Computed values

| Compound | Case | Theory | Result |
|---|---|---|---|
| polar orthorhombic (Pca21) ZrO2 with Si on 6.25% of the cation sites | clamped to the polar phase's (001) plane at -2% biaxial strain, in its own lowest orientation, one quasi-random Zr30Si2O64 cell | r²SCAN+rVV10 | mean Bader charge on Si atoms 3.29 e; mean Bader charge on Zr atoms 2.69 e; mean Bader charge on O atoms -1.36 e |
| polar orthorhombic (Pca21) ZrO2 with Si on 3.12% of the cation sites and uncompensated vacancies on 3.12% of the O sites | stress-free, one quasi-random Zr31SiO62 cell | r²SCAN+rVV10 | mean Bader charge on Si atoms 3.30 e; mean Bader charge on Zr atoms 2.61 e; mean Bader charge on O atoms -1.36 e |
| Hf0.5Zr0.5O2 (Pca2₁) doped with Si at 6.25% of the cation sublattice | -1% biaxial strain relative to the polar phase's (001) plane, lowest-energy orientation for this phase, one Hf15Zr15Si2O64 SQS cell | r²SCAN+rVV10 | mean Bader charge on Si atoms 3.30 e; mean Bader charge on Hf atoms 2.73 e; mean Bader charge on Zr atoms 2.69 e; mean Bader charge on O atoms -1.37 e |
| Hf0.5Zr0.5O2 (Pbcn, SG 60) with silicon at 3.12% of cation sites | 0 GPa, Zr16Hf15SiO64 quasirandom supercell, single configuration | r²SCAN+rVV10 | mean Bader charge on Si atoms 3.31 e; mean Bader charge on Hf atoms 2.74 e; mean Bader charge on Zr atoms 2.70 e; mean Bader charge on O atoms -1.37 e |
| tetragonal P42/nmc phase of HfO2 with Si on 3.12% of the cation sublattice and charge-uncompensated vacancies on 1.56% of the O sublattice | 0 GPa, Hf31SiO63 quasirandom supercell, single configuration | r²SCAN+rVV10 | mean Bader charge on Si atoms 3.30 e; mean Bader charge on Hf atoms 2.70 e; mean Bader charge on O atoms -1.38 e |
| Si-doped antipolar orthorhombic Pbca ZrO2 with 12.5% of the cation sites occupied by Si | 0 GPa, Zr28Si4O64 quasirandom supercell, single configuration | r²SCAN+rVV10 | mean Bader charge on Si atoms 3.29 e; mean Bader charge on Zr atoms 2.69 e; mean Bader charge on O atoms -1.38 e |
| polar orthorhombic (Pca21) HfO2 with Si on 6.25% of the cation sites | (001) film at -2% biaxial strain, one quasi-random Hf30Si2O64 cell | r²SCAN+rVV10 | mean Bader charge on Si atoms 3.29 e; mean Bader charge on Hf atoms 2.73 e; mean Bader charge on O atoms -1.38 e |